Calculated properties

* ScRu4Ga3 [Pmmm], (001) surface: r2SCAN γ<sub>surf</sub> 1.89 J m-2
* ZrNiIn [P-62c]: r2SCAN E<sub>f</sub> -0.49 eV per atom
* Bi5Se5S2 [C2/m], (20-3) surface: r2SCAN+rVV10 γ<sub>surf</sub> 0.40 J m-2
* Zr3Rh5 [Cmcm], (221) surface: r2SCAN WF 4.10 eV
* Ba<sub>3</sub>Hf<sub>2</sub>O<sub>7</sub> [#139]: r2SCAN0 calculated minimum direct energy gap 6.33 eV, density ρ 7.79 g/cm^3, formation energy ΔE<sub>cp</sub> relative to the most competing phases -1 meV per atom
* SrIn2As2 [P63/mmc]: HSE06 with spin-orbit coupling minimum direct gap minus fundamental gap from HSE06 with spin-orbit coupling 0.00 eV, SOC-induced band gap narrowing (HSE06) 0.02 eV
* CuPdSbS<sub>3</sub> [#19]: strained cells' levels (r2SCAN, without spin-orbit coupling) hole deformation potential 2.1 eV
* B2 HfCo [Pm-3m]: r2SCAN density ρ 12.39 g/cm^3, formation energy ΔE<sub>cp</sub> relative to the most competing phases -169 meV per atom, cohesive energy E<sub>c</sub> 5.96 eV per atom, density of states at the Fermi energy 0.38 per eV per atom
* Sr<sub>2</sub>P<sub>2</sub>Se<sub>6</sub> [#14]: r2SCAN's bands fitted to HSE06's (with spin-orbit coupling) E<sub>CBM</sub> − E<sub>VBM</sub> of the bands used (HSE06+SOC) 3.16 eV
* pseudowollastonite-type SrSiO<sub>3</sub>, element: O, hole: whole: r2SCAN, with a whole hole O K-edge energy at the first inflection point (full core hole) 533.9 eV, position of the lowest-energy peak in the oxygen K-edge X-ray absorption spectrum calculated with a full 1s core hole 534.4 eV, O K-edge XANES first-peak cross section (full core hole) 0.817 Mb, position of the oxygen K-edge absorption maximum in the full core-hole (FCH) approximation 538.9 eV
* Ca2PO3N [Pnma]: r2SCAN bulk modulus B 100 GPa
* HgCd<sub>2</sub>Te<sub>3</sub> [#9]: r2SCAN V/N 35.3 Å³/atom
* PtCdBi [#216]: r2SCAN+rVV10 total magnetic moment per atom 0.00 μB/atom
* PaSc3Os4 [P4/mmm], (113) surface: r2SCAN WF 3.75 eV
* BaPd<sub>2</sub>Sn [#62]: r2SCAN width of the spectral range with hyperbolic behavior 0.00 eV, C*<sub>ab</sub> 5, L* value 76.5, a* -3, b* 4, minimum plasma energy over polarizations 2.55 eV
* Ba<sub>4</sub>PtZn<sub>3</sub> [#25]: r2SCAN density ρ 5.74 g/cm^3, formation energy ΔE<sub>cp</sub> relative to the most competing phases 40 meV per atom, cohesive energy E<sub>c</sub> 2.65 eV per atom, density of states at the Fermi energy 0.87 per eV per atom
* Li<sub>2</sub>Er<sub>2</sub>B<sub>2</sub>SeO<sub>10</sub> [#14]: r2SCAN V/N 10.6 Å³/atom
* chalcopyrite AgAlSe<sub>2</sub> [#122]: r2SCAN phonon thermal conductivity κ<sub>ph</sub> in the direction where it is highest, from the Boltzmann equation with r2SCAN at 300 K 0.92 W m-1 K-1
* Ru<sub>6</sub>Ga<sub>5</sub>Ge [#65]: r2SCAN relative spread of the superconducting gap over the Fermi surface (r2SCAN, with any SOC correction) 75 %, clean-limit London penetration depth (r2SCAN, with any spin-orbit correction) 40 nm, clean-limit coherence length (r2SCAN, with any SOC correction) 89 nm, λ⟨ω²⟩ (r2SCAN, with any SOC correction) 163 meV², ω<sub>ln</sub> 12.0 meV
* Ti4CN [Imma]: r2SCAN+rVV10 V/N 12.8 Å³/atom
* Ge<sub>4</sub>As<sub>2</sub>Te<sub>7</sub> [#166]: r2SCAN+D4 V/N 27.2 Å³/atom
* Y2Ti2Co15 [R-3m], (10-11) surface: r2SCAN WF 3.74 eV
* alpha-quartz-type FePO<sub>4</sub>: r2SCAN total magnetic moment per atom 0.00 μB/atom
* LiGaSi [#216]: perturbation theory (r2SCAN) high-frequency dielectric constant used as input to AMSET 17.2